Calculated properties

AlGa3N2P2 (Pm) | GGA-PBEsol (remark: doubtful) | Debye temperature from elastic constants: 511.6 K
GeAsSe (Pnna) | PBE+D3(BJ) | ΔH_f: -0.14 eV atom⁻¹
BaGa4Se7 (BGSe) (Pc), point defect Li_{i}^{0}, 24 atoms per supercell, pure elements as reference | MACE-MPA-0 (machine-learned potential) | formation energy E_f: -1.48 eV
HfSiC2 (R3m), point defect V_{C}^{0} (next to 3 Hf and 1 Si), 28 atoms per supercell, pure elements as reference | r²SCAN (remark: doubtful: it includes the strain energy of another functional's geometry) | formation energy E_f: 1.78 eV
Pb4TeSe3 (Pm-3m) | LDA | atomic volume: 28.3 Å3/atom
AgCrSeTe (Cm) | PET-OMat-S (machine-learned potential) | atomic volume: 23.8 Å3/atom
AgAl3 (C2/m), (0 0 1) surface, d_slab = 5.0 Å | GGA-PBE | surface energy γ: 0.65 J/m^2
CdHgTe2, (11-20) thin film, t_film ≈ 7 Å, surface ∥ parent {110}_cubic, outermost Te → Se | GGA-PBE | average nearest-neighbor distance: 2.717 Å | thickness excluding van der Waals radii: 4.636 Å | substituent–host NN distance in the slab: 2.678 Å
AlNbO4 (aluminum niobate) (Pbcn), (0 1 0) surface, d_slab = 16.9 Å | GGA-PBE (remark: doubtful: it includes the strain energy of another functional's geometry) | surface energy γ: 1.01 J/m^2
Al2NP (R3m) | PBE+D3(BJ) | lattice parameter along the a axis: 3.446 Å | c: 17.37 Å
MgZnSSe (P3m1), point defect Te_{Se}, 1/9 substitution | PBE+D3 | computed largest E_g near the Fermi energy: 1.893 eV | computed E_gap (HOMO-LUMO): 1.893 eV
Al4AsP3 (P-43m) | GGA-PBE (remark: doubtful: it includes the strain energy of another functional's geometry) | ΔE_mix vs. F-43m AlAs and F-43m AlP: 5.747 meV atom⁻¹
ZrPtS2Se2 (Pm) | PBE0@PBE | computed minimum direct energy gap: 2.019 eV
ThAu2 (P6/mmm) | r²SCAN | electronic DOS in a window of about ±0.4 eV centered on the Fermi energy: 0.628 states/eV per atom
C (carbon), point defect F_{C} in a sheet, 1/32 substitution | GGA-PBE | computed largest E_g near the Fermi energy: 0.265 eV | computed E_gap (HOMO-LUMO): 0.000 eV
K2SnO3 (Pnma) | r²SCAN | hole effective mass (harmonic mean over directions): 3.453 m₀
ThCr2Si2 (I4/mmm), point defect Cr_{i}^{0}, supercell of 25 atoms | GGA-PBEsol | displacement d_max of the most displaced host atom: 1.052 Å
SnGe3 (P-3m1), Sb substituting for Ge (site 2 of 3), 1 in 24 | GGA-PBE (remark: doubtful: it includes the strain energy of another functional's geometry) | energy of substitution: 0.32 eV
FeBr2 (iron(II) bromide), freestanding sheet | GGA-PBEsol | electronic DOS in a window of about ±0.4 eV centered on the Fermi energy: 0.839 states/eV per atom | spin polarisation in the vicinity of the Fermi level: -99.01 % | largest local spin magnetic moment μ_spin: 3.368 μ_B
GaBAsSb (R3m), (11-20) surface, d_slab = 7.6 Å | HSE06@PBE | conduction band minimum below the vacuum level: 3.95 eV
InGaO3 (R32), point defect V_{In}^{0}, 40 atoms per supercell, pure elements as reference | GGA-PBE | formation energy E_f: 7.38 eV
tuite (Ca3P2O8) | GGA-PBEsol | lattice parameter along the a axis: 5.236 Å | c: 18.58 Å | mass density: 3.502 g cm⁻³ | average nearest-neighbor distance: 1.717 Å | average distance d_avg from P to the 4 nearest atoms: 1.548 Å; vs expt.: a = 5.258, c = 18.727 Å (γ (tuite), polycrystal, natural mineral from meteorite, synchrotron X-ray diffraction), density 3.447 g/cm³ (γ (tuite), polycrystal, natural mineral, X-ray density for ideal composition, synchrotron X-ray diffraction)
Pb2CGe (R3m), (11-20) surface, d_slab = 4.1 Å | GGA-PBEsol (remark: doubtful: it includes the strain energy of another functional's geometry) | surface energy γ: 0.46 J/m^2
rocksalt lead selenide (Fm-3m), (1 1 0) surface, d_slab = 14.9 Å | PET-MAD-S 1.6 (machine-learned potential) | surface energy γ: 0.42 J/m^2
BiSbTe3 (C2/m), freestanding sheet, 1-layer | HSE06@PBE | computed band-gap energy: 1.23 eV
SnGeO4 (P2/c), (001) surface, 5.1 Å film | PBE+D3(BJ) | conduction band minimum below the vacuum level: 5.86 eV
SrCa3O4 (C2/m), (0 1 0) surface, d_slab = 8.6 Å | PBE+D3 | ionisation energy: 3.34 eV
full-Heusler MnNi2Al, (1 1 0) surface, d_slab = 8.1 Å | LDA | electronic DOS in a window of about ±0.2 eV centered on the Fermi energy: 0.652 states/eV per atom | spin polarisation in the vicinity of the Fermi level: -17.30 % | largest local spin magnetic moment μ_spin: 3.689 μ_B
Cd6ZnHg3Se2Te8 (C2) | GGA-PBEsol | atomic volume: 31.9 Å3/atom
CaMgCr4O8 (F-43m) | GGA-PBEsol (remark: not the ground state) | ΔH_f: -2.27 eV atom⁻¹
Ga2AlP2As (Cm), (0 1 0) surface, d_slab = 3.9 Å | GGA-PBEsol | surface energy γ: 0.69 J/m^2
InGa3Se2S2 (P3m1), point defect V_{S}^{0} (next to 3 In), 32 atoms per supercell, pure elements as reference | MACE-MPA-0 (machine-learned potential) (remark: doubtful: it includes the strain energy of another functional's geometry) | formation energy E_f: 1.81 eV